Calculated properties

formula	space group	method	result
CaOs2P2	I4/mmm	r²SCAN	free-carrier plasma energy without interband screening 4.04 eV; lowest bare plasma energy over all polarisations 3.75 eV; lowest bulk plasmon energy 20.67 eV; opaque-surface solar absorptance α_sol 54 %; VLT (10 nm film) 32 %; energy width ΔE of the hyperbolic window 0.00 eV
BaTeSe	Imm2	r²SCAN+rVV10	free-carrier plasma energy without interband screening 3.55 eV; lowest bare plasma energy over all polarisations 0.22 eV; lowest bulk plasmon energy 10.62 eV; interband absorption edge 0.98 eV; opaque-surface solar absorptance α_sol 62 %; VLT (10 nm film) 70 %
Ca₂NiRh₃Ga₄	P4̄m2	r²SCAN	free-carrier plasma energy without interband screening 4.12 eV; lowest bare plasma energy over all polarisations 3.35 eV; lowest bulk plasmon energy 13.65 eV; −ε′/ε″ (633 nm) 0.63; opaque-surface solar absorptance α_sol 34 %; VLT (10 nm film) 30 %
BiAs₃	R3̄m	r²SCAN+rVV10	free-carrier plasma energy without interband screening 2.11 eV; lowest bulk plasmon energy 17.39 eV; opaque-surface solar absorptance α_sol 47 %; VLT (10 nm film) 21 %; energy width ΔE of the hyperbolic window 0.00 eV; mean imaginary dielectric constant ε₂ due to interband transitions at wavelengths of 800 to 2500 nm 31
Y4MgRu3	P4/mmm	r²SCAN	free-carrier plasma energy without interband screening 4.02 eV; lowest bare plasma energy over all polarisations 3.67 eV; lowest bulk plasmon energy 11.23 eV; −ε′/ε″ (633 nm) 0.14; opaque-surface solar absorptance α_sol 43 %; VLT (10 nm film) 32 %
Ba₂Mg₄AgSn₃	P4̄m2	r²SCAN	free-carrier plasma energy without interband screening 2.88 eV; lowest bare plasma energy over all polarisations 1.79 eV; lowest bulk plasmon energy 10.75 eV; opaque-surface solar absorptance α_sol 51 %; VLT (10 nm film) 29 %; energy width ΔE of the hyperbolic window 0.14 eV
V₄MoMn	P4/mmm	r²SCAN	free-carrier plasma energy without interband screening 4.95 eV; lowest bare plasma energy over all polarisations 2.72 eV; lowest bulk plasmon energy 11.37 eV; −ε′/ε″ (633 nm) 0.00; opaque-surface solar absorptance α_sol 36 %; VLT (10 nm film) 15 %
HfZr₁₂Bi₃	Pmmm	r²SCAN	free-carrier plasma energy without interband screening 2.47 eV; lowest bare plasma energy over all polarisations 1.84 eV; lowest bulk plasmon energy 16.84 eV; −ε′/ε″ (633 nm) 0.14; opaque-surface solar absorptance α_sol 39 %; VLT (10 nm film) 22 %